Calculated properties

Compound	Symmetry	Case	Method	Result
TaCrRu₂	Fm3̄m	double counting: fixed, bands: r2scan, kelvin: 600	r2SCAN+DMFT at 600 K with a fixed double counting, paramagnetic	paramagnet's gap by DMFT 0.0 eV; paramagnet's largest lasting local moment along one axis by DMFT 3.10 μB; largest instantaneous local moment along one axis by DMFT 3.44 μB
Co₄Pd₅	I4/mmm	j: 0.44, double counting: fixed, bands: r2scan, kelvin: 600	r2SCAN+DMFT at 600 K with J = 0.44 eV and a fixed double counting, paramagnetic	paramagnet's gap by DMFT 0.0 eV; paramagnet's largest lasting local moment along one axis by DMFT 1.00 μB; largest instantaneous local moment along one axis by DMFT 1.60 μB
Ti₅Mn₄	I4/mmm	double counting: fixed, bands: pbesol, kelvin: 600	PBEsol+DMFT at 600 K with a fixed double counting, paramagnetic	paramagnet's gap by DMFT 0.0 eV; mass enhancement by DMFT 1.40; electronic heat capacity coefficient γ by DMFT, per formula unit 30.4 mJ/(mol K²); paramagnet's largest lasting local moment along one axis by DMFT 0.50 μB; largest instantaneous local moment along one axis by DMFT 2.11 μB
Zr2FePd	Fm-3m	double counting: fixed, bands: pbesol, kelvin: 600	PBEsol+DMFT at 600 K with a fixed double counting, paramagnetic	paramagnet's gap by DMFT 0.0 eV; mass enhancement by DMFT 1.21; electronic heat capacity coefficient γ by DMFT, per formula unit 10.2 mJ/(mol K²); paramagnet's largest lasting local moment along one axis by DMFT 0.45 μB; largest instantaneous local moment along one axis by DMFT 1.84 μB